{"compound": "ligand loss from Mo(N(CH3)2)2* to give Mo(N(CH3)2)* and N(CH3)2* on Mo(110)", "method": "harmonic transition-state theory on RPBE//rev-vdW-DF2", "log10 of the forward rate constant in s⁻¹ at 200 °C": 2.4, "log10 of the forward rate constant in s⁻¹ at 300 °C": 4.3, "log10 of the forward rate constant in s⁻¹ at 400 °C": 5.6, "log10 of the reverse rate coefficient in s⁻¹ per surface site at 300 °C, for unit coverages of the reacting species": 9.0}
{"compound": "amorphous In-Ga-Zn oxide (In:Ga:Zn = 3:1:2)", "system": "O atom (neighbours Ga at 1.83 Å (which has 5 O), Zn at 1.90 Å (4 O), In at 2.12 Å (6 O)), defect-free, quenched sample 4, 1 eV broadening, energy scale calibrated to ZnO's measured peak", "method": "r2SCAN with a full core hole", "remark": "not checked against measurements; a learned potential made the glass", "O K-edge σ_abs at peak 1 of 3 [Mb]": 1.42, "σ_abs at O K-edge peak 2 of 3 [Mb]": 0.70, "absolute height of the 3rd of 3 oxygen K-edge absorption peaks [Mb]": 0.49}
{"compound": "native copper oxide, modeled as Cu2O(100) with 5.6 bridging OH groups per nm², versus amorphous SiO2 with 4.1 OH groups per nm²", "system": "initial uptake of MoCl5 after the inhibitor trimethoxy(propyl)silane (100 Pa; a full layer wherever it stays), precursor at 10 Pa", "method": "transition-state theory on HSE06-D3(BJ)//r2SCAN+rVV10 (no better than guessing on published processes)", "remark": "r2SCAN+rVV10 missed its lab check on sticking probabilities; first steps on ideal surfaces, not a film's selectivity; one patch of a glass that a learned potential made; the slab has a lower form; this approach missed its lab check on selectivity; uptake on SiO2 may be too low; uptake on oxidised Cu may be too high", "orders of magnitude in uptake-rate ratio, oxidized Cu over SiO2, at 250 °C": 0.3, "orders of magnitude in uptake-rate ratio, oxidized Cu over SiO2, at 400 °C": 1.1, "orders of magnitude in uptake-rate ratio, oxidized Cu over SiO2, at 550 °C": 1.6}
{"compound": "dissociation step *CH2CO → *CH2 + *CO on the (211) facet of Rh", "method": "harmonic transition-state theory on RPBE//rev-vdW-DF2", "log10 of the forward rate constant in s⁻¹ at 200 °C": 13.0, "log10 of the forward rate constant in s⁻¹ at 300 °C": 13.1, "log10 of the forward rate constant in s⁻¹ at 400 °C": 13.1, "log10 of the reverse rate coefficient in s⁻¹ per surface site at 300 °C, for unit coverages of the reacting species": 0.4, "log10 γ at 300 °C, γ = reaction probability per gas-surface collision": 0.0}
{"compound": "a-SiO2 (4.1 OH/nm²)", "system": "reaction O-H* + Ru(EtCp)2 → O-Ru(EtCp)* + EtCpH (Ru(EtCp)2 = bis(ethylcyclopentadienyl)ruthenium) at a full inhibitor layer of bis(dimethylamino)dimethylsilane (bound by SiMe2(NMe2)2 + H* → SiC4H12N* + C2H7N; 2.1 per nm²), 1.45 nm² cell", "method": "optB88-vdW//r2SCAN+rVV10", "remark": "not checked against measurements; one patch of a glass that a learned potential made; the slab has a lower form", "transition-state energy relative to the separated reactants [eV]": 1.93, "reaction barrier from the adsorbed state [eV]": 3.03, "ΔE, separated reactants → adsorbed products [eV]": 1.24, "ΔEr for non-interacting reactants going to non-interacting products [eV]": 1.96}
{"compound": "the gas-phase reaction Ru(CH2CHCHCH2)(PhEt) → Ru(CH2CHCHCH2) + PhEt", "system": "PhEt: ethylbenzene", "method": "ωB97M-V//PBE0-D3(BJ)", "remark": "not checked against measurements; unsure, as CCSD(T) disagrees", "reaction enthalpy at 298 K [kJ mol⁻¹]": 302.2}
{"compound": "bare Ru(0001)", "system": "inhibitor layer of methanethiol (bound by MeSH → CH3S* + ½ H2), 1.57 nm² cell", "method": "rev-vdW-DF2//r2SCAN+rVV10", "remark": "r2SCAN+rVV10 missed its lab check on layers' densities and losses", "saturation coverage θ_sat (filled until no sites remain or further molecules gain over 1.8 eV less than the first) [molecules per nm²]": 6.3}
{"compound": "the reaction CNH2* → NH2* + C* on Si-terminated TaSi2(10-12)", "method": "rev-vdW-DF2", "C–N distance in the transition state, breaking bond [Å]": 2.15, "rigid-slab imaginary frequency at the first-order saddle point, given as a positive number [1/cm]": 370, "Bader charge on the adsorbate in the transition state (net) [e]": -2.26, "ZPVE correction to the forward barrier height [eV]": -0.08}
{"compound": "reaction BC* → B* + C* on Si-terminated MnP-type RhSi(011) (axes b < a < c)", "method": "rev-vdW-DF2", "remark": "this method missed its lab check; only an estimate, as no saddle converged", "barrier height from the adsorbed reactant to the transition state [eV]": 1.90}
{"compound": "AlMe2Cl adsorbed on hydroxylated tetragonal SrTiO3(001), SrO-ended, with 3.3 OH that bridge two Sr and 3.3 lattice OH per nm²", "system": "coverage 0.83 per nm², intact", "method": "ωB97M-V//r2SCAN+rVV10", "remark": "not checked against measurements; partly dissociated, with a bond stretched by over 18%; the real surface's reconstruction is left out; the surface is metastable, as it has a lower form", "E(adsorbate/surface) − E(surface) − ½E([AlMe2Cl]2) [eV]": -2.54}
{"compound": "silylation channel of the gas-phase MoO2F2 + SiH2Cl2 reaction leading to MoO2(SiHCl2)F + HF", "method": "transition-state theory with Eckart tunneling on ωB97M-V//ωB97X-D3(BJ)", "remark": "not checked against measurements", "base-10 logarithm of the high-pressure-limit probability of reaction per collision at 100 °C": -29.6, "base-10 logarithm of the high-pressure-limit probability of reaction per collision at 200 °C": -24.4, "base-10 logarithm of the high-pressure-limit probability of reaction per collision at 300 °C": -21.0, "base-10 logarithm of the high-pressure-limit probability of reaction per collision at 400 °C": -18.6}
{"compound": "C-substituted Pca2₁ ZrO2, 3.12% of cation sites", "system": "stress-free, one quasi-random Zr31CO64 cell", "method": "HSE06", "remark": "not checked against measurements", "unit-cell edge length a [Å]": 5.268, "cell length b [Å]": 5.065, "unit-cell dimension along the c axis [Å]": 5.085}
{"compound": "shorted HfO2 FeCAP (Pca21 phase, (001) orientation) with CoAl(110) on both sides", "system": "8 cation planes thick, CsCl-type CoAl strained to fit the film, abrupt single-domain model, polarization counted from cubic fluorite", "method": "RPBE on r2SCAN+rVV10 geometries", "remark": "the same calculation in HSE06 missed its lab check; the electrode is strained by up to 7.3%", "electron Schottky barrier height with polarization pointing away from the interface [eV]": 1.62, "electron Schottky barrier height with polarization pointing toward the interface [eV]": 2.49, "Φp (P pointing away from the interface) [eV]": 3.02, "EF − EV at the interface that the polarisation points towards [eV]": 2.14}
{"compound": "CFI + Br⁻ channel of DEA to gaseous CFBrI", "method": "ωB97M-V//ωB97X-D3(BJ)", "remark": "not checked against measurements", "thermochemical threshold at 0 K [eV]": -1.26}
{"compound": "a-InGaZnO4 (low density, 5.53 g/cc)", "system": "O atom (neighbours Ga at 1.98 Å (which has 4 O), Zn at 2.01 Å (4 O), In at 2.09 Å (5 O), Zn at 2.22 Å (5 O); 2.31 Å from the defect) at an O vacancy holding one H (charge -1; as H on metal; the missing O was bonded to 2 In and 1 Ga; nearest metals In at 1.4 Å, In at 2.1 Å, Ga at 2.7 Å, Ga at 3.2 Å and Zn at 3.2 Å)", "method": "r2SCAN ΔSCF", "remark": "not checked against measurements; a learned potential made the glass; it may ionize in a larger cell; metals trap two of the electrons, and in HSE06 such forms are almost never as stable as charge +1; without the cell's charged background, about 0.2 eV higher per unit of positive charge", "O 1s core-level binding energy shift relative to the O average in the defect-free film [eV]": -0.56}
{"compound": "Al in place of W in the W(110)/Al2O3 (amorphous)/W(110) heterostructure with a surplus of 6.2 O per nm²", "system": "in the electrode's outer plane at interface 1, at a site bonded to 2 O + 6 W, 8.8×10¹³ per cm²", "method": "HSE06", "remark": "one site in one model; includes a wider rearrangement of the stack; another form of the defect shifts it differently; only its sign was checked against measurements", "shift of the metal/oxide barrier for electrons (positive toward higher effective work function) [eV]": 0.68}
{"compound": "polar orthorhombic Hf0.5Zr0.5O2 (space group 29) with cation-site Mg at 3.12% and compensating O vacancies on 1.56% of the O sublattice", "system": "(111) film at -2% biaxial strain, one quasi-random Zr16Hf15MgO63 cell", "method": "PBEsol", "remark": "not checked against measurements", "average clamped static dielectric constant": 23.2, "static dielectric constant normal to the film at fixed strain": 24.8, "ε∞ (mean)": 5.26, "clamped static relative permittivity along a (long axis)": 20.0, "static dielectric constant along b at fixed strain": 24.5, "static dielectric constant along the polar c axis at fixed strain": 25.1}
{"compound": "MoSi2", "space_group": "I4/mmm, No. 139", "system": "freestanding (001) thin film (t = 1.17 nm), 9 atomic layers, both faces Si-terminated and cut 1.29 Å above the next Mo layer, with 9.7 F atoms/nm² adsorbed in an ordered layer on the top face, 300 K, current along [010], by projection on atomic spheres", "method": "r²SCAN", "relative contribution of adsorbed fluorine to the ballistic conductance [%]": 1.9, "G_layer/G_total (ballistic, layer 1 from the top, Si) [%]": 2.1, "G_layer/G_total (ballistic, layer 2 from the top, Mo) [%]": 41.6, "G_layer/G_total (ballistic, layer 3 from the top, Si) [%]": 0.9, "G_layer/G_total (ballistic, layer 4 from the top, Si) [%]": 1.7, "G_layer/G_total (ballistic, layer 5 from the top, Mo) [%]": 16.1}
{"compound": "W", "space_group": "Im-3m, No. 229", "system": "Os replacing W at the peak of the γ-surface path for a 1/2[1-11] displacement on (110)", "method": "RPBE on r2SCAN geometries", "remark": "not checked against measurements", "segregation energy at the site closest to the fault plane (negative = bound) [eV]": -0.646}
{"compound": "amorphous In2O3", "system": "O atom (neighbours In at 2.11 Å (which has 5 O), In at 2.12 Å (6 O), In at 2.13 Å (6 O), In at 2.34 Å (6 O)), defect-free, quenched sample 3, 1 eV broadening, energy scale calibrated to ZnO's measured peak", "method": "LAK with a full core hole on r2SCAN geometries", "remark": "such values missed their lab check; a learned potential made the glass", "rising-edge energy at 0.25 Mb in the O K-edge absorption spectrum [eV]": 531.81, "intensity-weighted mean energy of the O K-edge absorption (528–548 eV) [eV]": 538.11, "O K-edge XANES peak energy (peak 1 of 4) [eV]": 533.5, "absorption peak position E_peak at the O K edge (peak 2 of 4) [eV]": 537.9, "O K-edge XAS peak energy E_peak (3rd of 4) [eV]": 539.8, "O K-edge XAS peak position (4th of 4 peaks) [eV]": 546.5}
{"compound": "amorphous In-Ga oxide (In:Ga = 1:1)", "system": "O atom (neighbours In at 2.02 Å (which has 6 O), In at 2.15 Å (7 O), In at 2.16 Å (5 O), In at 2.30 Å (4 O); 3.28 Å from the defect) at an O vacancy holding one H (charge -1; as H on metal; the missing O was bonded to 3 In and 1 Ga; nearest metals In at 2.0 Å, Ga at 2.1 Å, In at 2.2 Å, In at 2.4 Å and Ga at 3.2 Å)", "method": "HSE06 on r2SCAN geometries", "remark": "such values missed their lab check; a learned potential made the glass; it may ionize in a larger cell; metals trap two of the electrons, and in HSE06 such forms are almost never as stable as charge +1; the sign means little, as η is near 1", "electric quadrupole coupling constant C_Q of the O-17 nucleus [MHz]": 2.45, "η (EFG)": 0.98}
{"compound": "isolated neutral S–Cu atom pair", "system": "lowest electronic state found, classical scattering by the repulsive part of the potential, by centre-of-mass energy", "method": "scalar-relativistic MP2", "remark": "not checked against measurements", "transport cross-section σtr at E = 100 eV [Å²]": 2.92, "transport cross-section σtr at E = 300 eV [Å²]": 1.77, "transport cross-section σtr at E = 1000 eV [Å²]": 0.940}
{"compound": "beta-Si3N4", "system": "C atom occupying a Si lattice site neighboring an Al atom occupying a Si lattice site, charge 0, spin 1/2, about C1 symmetry, nucleus: Si with 4 N at 1.72 to 1.74 Å, 1.72 Å from the atom with the most spin, the lower in isotropic coupling's size of 2 such", "method": "r2SCAN on HSE06 geometries", "remark": "the isotropic part lacks core polarization", "isotropic hyperfine interaction with the ²⁹Si nucleus [MHz]": 29.8, "²⁹Si dipolar hyperfine coupling T (A∥ = a_iso + 2T) [MHz]": -0.81}
{"compound": "amorphous In-Ga-Zn-O (In:Ga:Zn = 2:2:1)", "system": "O atom (bonded to 3 In and 1 Ga at 1.85 to 2.44 Å), defect-free, quenched sample 7", "method": "HSE06 on r2SCAN geometries", "remark": "such values missed their lab check; a learned potential made the glass", "electric quadrupole coupling constant C_Q of the O-17 nucleus [MHz]": 2.60}
{"compound": "gaseous SnCl3(NEtMe)", "system": "name: trichloro(ethylmethylamido)tin", "method": "PBE0-D3(BJ)//ωB97X-D3(BJ)", "remark": "not checked against measurements", "ionization energy without geometry relaxation [eV]": 8.75, "VEA [eV]": 0.59, "adiabatic electron affinity EA_ad [eV]": 2.00, "E(neutral) − E(anion) at the anion's equilibrium geometry [eV]": 3.18}
{"compound": "m-ZrO2(-111) hydroxylated with 4.5 bridging OH nm⁻²", "system": "Mo(C6H6)2 adsorbed, 1.33 nm² cell", "method": "transition-state theory on ωB97M-V//r2SCAN+rVV10", "remark": "not checked against measurements; a structure isn't fully relaxed", "Arrhenius activation energy for molecular desorption (250 °C) [eV]": 0.88, "log10 of the rate coefficient for molecular desorption in s⁻¹ at 150 °C": 5.9, "log10 of the rate coefficient for molecular desorption in s⁻¹ at 250 °C": 7.9, "log10 of the rate coefficient for molecular desorption in s⁻¹ at 350 °C": 9.3, "log10 of the rate coefficient for molecular desorption in s⁻¹ at 450 °C": 10.2}
{"compound": "otherwise H-covered silicon(001)-2×1, strained by −1.5% in-plane", "system": "reaction Cl* + H* → HCl(g) (recombinative desorption) with one atom from each of two neighbouring top atoms that aren't dimerised (SiH-Cl and SiH-H), 2.29 nm² cell", "method": "transition-state theory on RPBE//r2SCAN+rVV10", "remark": "r2SCAN+rVV10 missed its lab check on barriers; a lower path may exist", "log10 of the rate coefficient for crossing the barrier, in s⁻¹, at 400 °C": -1.2, "log10 of the rate coefficient for crossing the barrier, in s⁻¹, at 600 °C": 2.0, "log10 of the rate coefficient for crossing the barrier, in s⁻¹, at 800 °C": 4.1, "log10 of the rate coefficient for crossing the barrier, in s⁻¹, at 1000 °C": 5.5}
{"compound": "Ir_Mo in a-Mo2C", "system": "mean over sites", "method": "RPBE on r2SCAN geometries", "remark": "not checked against measurements; a learned potential made the glass", "E_sub with μ_Ir and μ_Mo set to the bulk elements [eV]": 0.20}
{"compound": "HfO2 in the polar orthorhombic Pca2_1 structure with La replacing 6.25% of the cations and O vacancies on 1.56% (compensating) and 3.12% (uncompensated) of the O sites", "system": "stress-free, one quasi-random Hf30La2O61 cell", "method": "r2SCAN+rVV10", "Bader charge of La (average) [e]": 2.04, "Bader charge of Hf (average) [e]": 2.65, "Bader charge of O (average) [e]": -1.37}
{"compound": "a free-standing (011) film of 8 cation layers cut from polar orthorhombic (Pca21) HfO2", "system": "polar axis c, with 4 H2O taken up on each face per 37 Å² cell", "method": "r2SCAN+rVV10", "remark": "not checked against measurements", "effective co-ordination number of cation layer 1, counting inwards from the face with positive bound polarisation charge": 6.5, "effective co-ordination number of cation layer 2, counting inwards from the face with positive bound polarisation charge": 6.8, "effective co-ordination number of cation layer 3, counting inwards from the face with positive bound polarisation charge": 6.5, "effective co-ordination number of cation layer 4, counting inwards from the face with positive bound polarisation charge": 6.5, "effective co-ordination number of cation layer 5, counting inwards from the face with positive bound polarisation charge": 6.5, "effective co-ordination number of cation layer 6, counting inwards from the face with positive bound polarisation charge": 6.6}
{"compound": "the gas-phase dissociative electron attachment e⁻ + In(MeCp) → In⁻ + MeCp", "method": "CCSD(T)//ωB97X-D3(BJ)", "remark": "not checked against measurements; an atom's spin-orbit lowering may be too small", "thermochemical threshold at 0 K [eV]": 2.84}
{"compound": "isolated neutral Te–Lu atom pair", "system": "lowest electronic state found, spin-unrestricted", "method": "scalar-relativistic r2SCAN", "net number of unpaired spins at a separation of 0.9 Å": 1, "net number of unpaired spins at a separation of 1 Å": 3, "net number of unpaired spins at a separation of 1.1 Å": 3, "net number of unpaired spins at a separation of 1.2 Å": 3, "net number of unpaired spins at a separation of 1.3 Å": 3, "net number of unpaired spins at a separation of 1.4 Å": 1}